First-principles data

[PBEsol+U] ZnH₂O₂, 2D slab: valence band maximum below the vacuum level = 3.93 eV
[rSCAN] Mo2SSe3, sheet, +1.5% biaxial strain in its plane (remark: doubtful): valence band maximum below the vacuum level = 5.90 eV
[DFT (PBE)] HfSe₂, 2D slab, biaxially strained in plane by -0.5%: valence band maximum below the vacuum level = 6.46 eV
[HSE06@PBE] Mo2S3Se, sheet, +1.5% uniaxial strain along a shortest lattice vector (remark: doubtful): valence band maximum below the vacuum level = 5.70 eV
[PBE+rVV10L] PtSSe, 2D slab: valence band maximum below the vacuum level = 5.91 eV
[HSEsol] HfO₂, 2D slab, biaxially strained in plane by +1.2%: valence band maximum below the vacuum level = 8.97 eV
[DFT (PBE)] Ga₆Te₃Se₂S, 2D slab, biaxially strained in plane by +2% (remark: doubtful): valence band maximum below the vacuum level = 5.63 eV
[RPBE] HfSeTe, 2D slab, biaxially strained in plane by +2.4%: valence band maximum below the vacuum level = 4.93 eV
[DFT (PBEsol)] AlBAs2, sheet: valence band maximum below the vacuum level = 5.15 eV
[DFT (PBEsol)] GeBi2SeTe3, sheet (remark: doubtful): valence band maximum below the vacuum level = 5.81 eV
[DFT (PBEsol)] BiNbS₂Se₂, 2D slab, biaxially strained in plane by +4.5% (remark: doubtful): valence band maximum below the vacuum level = 5.82 eV
[PBEsol+SOC] WSSe, 2D slab, biaxially strained in plane by +1.6% (remark: doubtful): valence band maximum below the vacuum level = 4.95 eV
[DFT (PBE)] Mo3S4Se2, sheet (remark: doubtful): valence band maximum below the vacuum level = 5.43 eV
[DFT (PBEsol)] ZrSnS₄, 2D slab: valence band maximum below the vacuum level = 6.60 eV
[DFT (r2SCAN)] In₆Se₅S, 2D slab: valence band maximum below the vacuum level = 6.29 eV
[DFT (LDA)] MoSe₂, 2D slab, +1.2% in-plane uniaxial strain perpendicular to the shortest lattice vector: valence band maximum below the vacuum level = 5.42 eV
[DFT (PBE)] Pt4S5Te2Se, sheet (remark: doubtful): valence band maximum below the vacuum level = 5.07 eV
[DFT (r2SCAN)] ScGe₂SbS₅, 2D slab (remark: doubtful): valence band maximum below the vacuum level = 6.58 eV
[hybrid DFT (HSE06)] TiO2, sheet: valence band maximum below the vacuum level = 9.37 eV
[DFT (PBE)] NbReS₄, 2D slab: valence band maximum below the vacuum level = 5.72 eV
[RPBE] BiSbSe₂Te, 2D slab: valence band maximum below the vacuum level = 5.26 eV
[DFT (PBEsol)] Hf₃ZrSe₈, 2D slab: valence band maximum below the vacuum level = 5.63 eV
[DFT (PBEsol)] GeSn₃O₄, 2D slab: valence band maximum below the vacuum level = 5.30 eV
[HSE06@PBE] InTe, 2D slab: valence band maximum below the vacuum level = 5.76 eV